First-principles data

Sc3Au2Ga4(0 0 1) surface (C2/m), 21.9 Å film by r2SCAN+SOC → work function 4.13 eV
In3P2As (P-4m2), Sn_In (site 2 of 3), 1 in 24 by TASK → theoretical maximum gap around the Fermi energy 1.060 eV, theoretical gap between the highest occupied and lowest unoccupied levels 0.000 eV
HgZn5Se6 (P1), neutral V_Se (site 3 of 6), 24-atom cell, from the pure elements by vdW-DF2 (remark: doubtful: it includes the strain energy of another functional's geometry) → formation energy E_f 0.16 eV
HfPt2SSe5 (P3m1), Te substituting for Se (site 5 of 5), 1 in 20 by PET-MAD-S 1.6+D3(BJ) (machine-learned potential) → ΔE_sub 0.85 eV
NbMo5(0 1 0) surface (C2/m), 6.7 Å film by DFT-PBEsol → specific surface energy 3.15 J m-2
Rh3Ni3Cu2Al8 (P4/mmm), neutral Cu_Rh (site 1 of 3), 32-atom cell by hybrid DFT (HSE06) → density of states within about 0.4 eV of the Fermi energy 0.240 states/eV per atom
Pd4Mg3Al (Im-3m) by DFT (r2SCAN) → average volume per atom 15.2 Å3/atom
Ba4HfO6 (R-3c), Sb_Hf, 1 in 4 by SOGGA → theoretical maximum gap around the Fermi energy 2.042 eV, theoretical gap between the highest occupied and lowest unoccupied levels 0.063 eV